{"compound": "tetragonal ordered Li0.5Rb0.5NaS", "space_group": "P4mm", "method": "DFT-PBEsol", "computed smallest direct gap [eV]": 2.045}